First-principles data

At the r2SCAN level, CrV15 (space group Cmmm) shows an average Bader volume per V atom of 13.1 Å3 and an average Bader volume per Cr atom of 14.7 Å3.

According to r2SCAN, Ba5Ca (space group C2/m) has a formation energy from the elements of -0.01 eV atom⁻¹.

According to r2SCAN, AgPdRhO4 (space group Imma) has a bandgap pressure coefficient αP of 5.4 meV/GPa, a calculated hydrostatic deformation potential of the gap (dE_g/dlnV) of -0.88 eV, a calculated rate of change of the minimum vertical gap with the natural logarithm of volume of -0.59 eV and an inverse volume compressibility of 165 GPa.

At the r2SCAN+rVV10 level, Tl3K2RbCl6 (space group C2/m) shows a ΔE_hull of 23 meV atom⁻¹, a cohesive energy Ec of 3.19 eV atom⁻¹, a crystal density of 4.27 g cm⁻³ and a spin-orbit-corrected formation energy per atom of -1.682 eV atom⁻¹.